DFT results

formula & space group & method & remark & net magnetization [μB/atom] & experimental value \\
\hline
Na3MgMnO5 & Cm & r2SCAN & - & 0.20 & - \\
Ba₂TeBrCl₂ & I4/mmm & r2SCAN & - & 0.00 & - \\
PaPS & P4/nmm & r2SCAN+rVV10 & the magnetic order is undecided & 0.22 & - \\
MgMnWBr₇ (magnesium manganese tungsten bromide) & P2/c & r2SCAN+U+rVV10 & - & 0.00 & - \\
intermetallic V₂ReOs₂Al & P3̄m1 & r2SCAN & - & 0.00 & - \\
intermetallic La₂Co₉Ni₈ & R3̄m & r2SCAN & - & 1.00 & - \\
Cu₂BeRe₄O₁₆ (copper beryllium rhenium oxide) & I4₁22 & r2SCAN & - & 0.00 & - \\
La2WO6 & Ccce & PBE & - & 0.00 & - \\
Na₂SrSnTe₄ (sodium strontium tin telluride) & I4̄2m & r2SCAN+rVV10 & - & 0.00 & - \\
RbNbBr₆ (rubidium niobium bromide) & F4̄3m & HSEsol & - & 0.00 & - \\
SnGe₂As₃ & C2/m & optB86b-vdW & - & 0.00 & - \\
pyrochlore Ti₂Sm₂O₇ & - & r2SCAN & 4f moments left out & 0.00 & - \\
Rb₂TlScBr₆ (rubidium thallium scandium bromide) & Fm3̄m & r2SCAN+rVV10 & - & 0.00 & - \\
Li₃LaAs₂ (lithium lanthanum arsenide) & P3̄m1 & r2SCAN+rVV10 & - & 0.00 & - \\
LuSc₃N₄ (lutetium scandium nitride) & Pm3̄m & r2SCAN & - & 0.00 & - \\
Li6Ni2N3 & Amm2 & r2SCAN & the magnetic order is undecided & 0.00 & - \\
(C₂H₈N)₂(Br₂)Br₂ & Pbam & r2SCAN+D4 & - & 0.00 & - \\
SrIBr & Pnma & r2SCAN & - & 0.00 & - \\
KBiThS₄ (potassium bismuth thorium sulfide) & Pmc2₁ & r2SCAN+rVV10 & - & 0.00 & - \\
quadruple perovskite Mn₄Cu₃YO₁₂ & - & r2SCAN & - & 0.50 & saturation moment per atom = 0.47 μB (distorted perovskite, NaMn7O12 type, 4.2 K, magnetisation isotherms) \\
Zr₃FeAl₃Si₂ (zirconium iron aluminum silicide) & P6̄2m & r2SCAN & - & 0.00 & - \\
NaTiOF3 & Cc & r2SCAN & - & 0.00 & - \\
intermetallic ThNi₂ & I4₁/amd & r2SCAN & - & 0.00 & - \\
CsClO₄ & P4₂/nmc & r2SCAN & - & 0.00 & - \\
ZnCoSnSe₄ (zinc cobalt tin selenide) & I4̄2m & r2SCAN & - & 0.00 & - \\
KFePdF₆ (potassium iron palladium fluoride) & Pnma & r2SCAN+U & - & 0.00 & - \\
Li₆NH₃ & C2/c & PBE & - & 0.00 & - \\
SmS (samarium sulfide) & Fm3̄m & PBE & 4f moments left out & 0.00 & - \\
In₂S₃ (indium sulfide) & Pmmn & PBE & - & 0.00 & - \\
MgFeInS₄ (magnesium iron indium sulfide) & Imma & r2SCAN & - & 0.00 & - \\
NaFeMo₂O₈ (sodium iron molybdenum oxide) & C2/c & r2SCAN+U & - & 0.00 & - \\
Tl₃VF₆ (thallium vanadium fluoride) & R3̄m & r2SCAN+U & the magnetic order is undecided & 0.20 & - \\